amorphous SiO$_2$ with a methylated surface, used as a model of SiOCH, having 2.8 Si-CH$_3$ and 1.4 OH per square nanometer, MoCl5 adsorbed on a full inhibitor layer of acetic acid (bound by AcOH + OH* → C2H3O2* + H2O; 0.7 per nm²), 1.45 nm² supercell | rev-vdW-DF2//r2SCAN+rVV10 (remark: not checked against measurements; one patch of a glass that a learned potential made; the slab may have a lower form) | non-dissociative adsorption energy (negative if bound) -0.45 eV